Calculated properties

compound	symmetry	case	theory	remark	density of states within about 0.4 eV of the Fermi level [states/eV per atom]
L12 PtPd3	-	-	DFT (LDA)	-	1.574
In3Cu5O4	P2	neutral In vacancy (3-fold site), 24-atom cell	DFT (PBE)	doubtful	0.200